DFT results

| Crystal | Symmetry | Functional | ΔE_f [eV per atom] |
|---|---|---|---|
| Cs2Li2SeTe | P4mm | PET-OMAD-S (machine-learned potential) | -1.14 |
| Sc2TeS | R3m | vdW-DF | -1.59 |